First-principles data

We ran r²SCAN on nickel bismuth antimonide (NiBiSb) (Pmn21) and found that its mean Bader charge (Ni) is -0.28 e, its mean Bader charge (Bi) is 0.21 e and its mean Bader charge (Sb) is 0.07 e. When rubidium magnesium uranium telluride (Rb2MgUTe4) (P2/m) is calculated with r2SCAN+rVV10, the nearest neighbours (Mg–Te) is 3.02 Å, the nearest neighbours (U–Te) is 3.06 Å and the nearest neighbours (Rb–Te) is 3.58 Å.